DFT results

* Pb solute at the Σ5(310)[001] STGB in bcc Mo, 1 solute atom per 0.78 nm²: RPBE (remark: the same calculation in r2SCAN missed its lab check) segregation energy from a substitutional site in bulk Mo (negative if bound) (most stable site) -1.07 eV